Simulation summary

[r2SCAN meta-GGA] SiSe2 [P21/c], fixed SiS2 cell: harmonic average of the effective mass of holes over crystal directions = 0.848 m_0
[DFT (PBEsol)] K2GaBSe4 [Ama2]: harmonic average of the effective mass of holes over crystal directions = 0.853 m_0
[DFT-LDA] COSe [R3m]: harmonic average of the effective mass of holes over crystal directions = 1.970 m_0
[DFT-LDA] ilmenite-type ZnGeO3, sheared by +4.5% between the [1-100] and [0001] axes (remark: doubtful): harmonic average of the effective mass of holes over crystal directions = 2.300 m_0
[HSE06+D3(BJ)] C7H11NO5 [P-1], -2% uniaxial strain along [010] (remark: doubtful): harmonic average of the effective mass of holes over crystal directions = 6.342 m_0
[r2SCAN meta-GGA] Zn5STe4 [Imm2]: harmonic average of the effective mass of holes over crystal directions = 0.379 m_0
[r2SCAN meta-GGA] Sr2CaBN3 [P4/mmm] (remark: doubtful): harmonic average of the effective mass of holes over crystal directions = 0.671 m_0
[HSE06+D3] C3BrN [P21/m], at 8 GPa (remark: doubtful): harmonic average of the effective mass of holes over crystal directions = 0.890 m_0
[rVV10] C10H4O2Se4 [P-1] (remark: doubtful: the cell isn't fully relaxed): harmonic average of the effective mass of holes over crystal directions = 2.447 m_0
[rev-vdW-DF2] AgNCO [P21/m], at 1.5 GPa (remark: doubtful): harmonic average of the effective mass of holes over crystal directions = 1.446 m_0
[HSE06 hybrid DFT] InTlF6 [R-3] (remark: doubtful: two programs disagree under PBEsol): harmonic average of the effective mass of holes over crystal directions = 1.326 m_0
[vdW-DF-cx] LaYLu2O6 [P4/mmm]: harmonic average of the effective mass of holes over crystal directions = 0.799 m_0